Computed values

According to r²SCAN+rVV10, monoclinic KAuMoO₄ (space group C2/c) (remark: without LO-TO splitting) has a top zone-centre optical mode of 953 cm^-1. At the r2SCAN level, rhombohedral Li₅H₄F (space group R3m) shows a formation energy from the elements of -0.97 eV/atom. At the PBEsol level, rhombohedral Ni₃InSnS₂ (space group R3̄m) shows a square-wire resistivity ρ (w = 8 nm, T = 300 K) of 35.0 μΩ·cm. At the r2SCAN level, tetragonal LuAgS₂ (space group I4₁md) shows a formation energy from the elements of -1.49 eV/atom.